Calculated properties

Cd5Zn (P-6m2); r2SCAN; mass density 8.453 g/cc; mean nearest-neighbour distance 2.952 angstrom; unit-cell parameter a 2.978 angstrom; lattice parameter c 16.05 angstrom; average distance from the Cd site to its 12 nearest neighbors 3.106 angstrom
KLiPdCl6 (P312), -2.4% biaxial strain in the (11-20) plane, other dimensions held; mBEEF; energy relative to the unstrained structure 5.582 meV per atom; avg. in-plane stress (+ = tension) -1.193 GPa
C40 tantalum digermanide, at 10 GPa; MS-PBEl; calculated E_g 0.0 eV [experiment: TaGe2 (C40, P6222) at ambient pressure: band gap = 0 eV (a metal, no gap)]
V2W (Fd-3m, No. 227); r2SCAN+rVV10; density of states within about 0.2 eV of the Fermi energy 0.505 states/eV per atom